First-principles data

a free-standing (101) film of 6 cation layers cut from tetragonal (P42/nmc) ZrO2, indexed on a 3.6 × 3.6 × 5.2 Å cell, bare, doped with 2 Ga for Zr and 1 O vacancy per 45 Å² cell, dopants in the second cation layer by r²SCAN+rVV10 (remark: this method missed its lab check; the doped film is only metastable with the dopants in the middle) → segregation energy from the film's middle (negative if favorable) -0.405 eV per Ga
unsupported w-ZnO(0001) film (P6_3mc, 7 cation layers), 2×2 cell, with 2 × (OH⁻ added on the positive face and H⁺ added on the negative face), doped with 1 Ga for Zn and 1 N for O per 36 Å² cell, dopants in the outermost cation layer at the polarization's negative face by one-shot HSE06 on r²SCAN+rVV10 orbitals and geometries (remark: the same calculation in r2SCAN+rVV10 missed its lab check) → segregation energy from the film's middle (negative if favorable) -1.303 eV per Ga
unsupported (101) thin film of I41/amd anatase TiO₂ with a thickness of 6 metal-atom layers, 2×1 lateral cell (39 Å²), no adsorbates, 2 substitutional Ga at Ti sites and 1 V_O, dopants in the subsurface cation layer by r²SCAN+rVV10 (remark: this method missed its lab check) → segregation energy from the film's middle (negative if favorable) -0.006 eV per Ga